DFT results

amorphous InGaZnO4 (cooled at 3 K/ps), O atom (bonded to 1 In, 1 Ga and 1 Zn; to 2 In, 1 Ga and 1 Zn without the defect; 3.60 Å from the defect) at an O vacancy holding two H (charge +2; as one H on metal and a hydroxyl; the missing O was bonded to 2 In, 1 Ga and 1 Zn; nearest metals Ga at 1.9 Å, Zn at 2.1 Å, In at 2.3 Å, In at 2.5 Å and Zn at 3.3 Å) / r²SCAN (remark: such values missed their lab check; a learned potential made the glass) / quadrupole coupling C_Q of ¹⁷O: 4.23 MHz / field-gradient asymmetry η: 0.35